Simulation summary

cubic Cu (space group Fm$\bar{3}$m), pair of substitutional Si and Ti atoms on the Cu sublattice, supercell with 108 lattice sites; PBEsol on rescaled r2SCAN geometries (remark: the same calculation in r2SCAN missed its lab check on indium's pairs in Cu and Ag); binding energy (of the most stable configuration found, positive if they attract): 0.059 eV
cubic Mo (space group Im$\bar{3}$m), pair of substitutional Si and Cl atoms on the Mo sublattice, supercell with 108 lattice sites; RPBE on rescaled r2SCAN geometries (remark: the same calculation in r2SCAN missed its lab check on indium's pairs in Cu and Ag; may not be converged with the k-mesh); binding energy (of the most stable configuration found, positive if they attract): 0.038 eV
hexagonal Ru (space group P6$_{3}$/mmc), Al_Ru-B_i pair, 96-site supercell, pair separation 3.31 Å, 3 common host neighbors, B coordinated by 6 Ru; RPBE on rescaled r2SCAN geometries (remark: not checked against measurements; the interaction reaches far, so further shells and periodic images may matter); binding energy (positive if they attract): 0.120 eV
RuAl (space group Pm-3m), Mn-O pair (Mn on Al's site and interstitial O), CsCl type structure, 108-site supercell, 4.50 Å apart, sharing no host neighbours, O beside 2 Al and 3 Ru; r2SCAN (remark: not checked against measurements; the lone Mn would take another site where the host is poor in Ru); binding energy (positive if they attract): 0.016 eV
NiSi (space group Pnma), Pt-C pair (Pt on Ni's site and C off-centre on a vacant Ni site), MnP type structure, 96-site supercell, 3.40 Å apart, on lattice sites 3.85 Å apart, sharing 2 host neighbours, C beside 4 Si and 1 Ni; PBEsol on rescaled r2SCAN geometries (remark: not checked against measurements; may include binding to the vacancy beside C; the interaction reaches far, so further shells and periodic images may matter); binding energy (positive if they attract): 0.093 eV
cubic Rh (space group Fm$\bar{3}$m), Cu_Rh-C_i pair, 4.27 Å pair in a 108-site cell, 1 host atom common to both first shells, C–Rh coordination number 6; r2SCAN (remark: not checked against measurements); binding energy (positive if they attract): 0.037 eV
cubic Co (space group Fm$\bar{3}$m), N_i-O_i defect pair, pair at 4.30 Å in a cell of 108 lattice sites, no bridging host atoms, 6 Co in the first shell of N, 6 in that of O; r2SCAN (remark: not checked against measurements; r2SCAN overstates cobalt's moment); binding energy (positive if they attract): 0.009 eV
one H atom on free-standing graphene with a divacancy rebuilt as three pentagons and three heptagons; rev-vdW-DF2 on r2SCAN+rVV10 geometries (remark: barely checked against measurements); binding energy (at its deepest site, against the free atom, positive if bound): 2.65 eV; energy relative to ½ H2 (at its deepest site): -0.22 eV; energy relative to an adatom on the pristine sheet (at its deepest site): -1.70 eV